Tl3PS4 in Pnma
functional: PBE
calculated smallest valence-to-conduction band separation at the same k-point: 2.32 eV
experiment: band gap = 2.0 eV (from S K emission and absorption edges, error 0.2 eV, X-ray emission and absorption)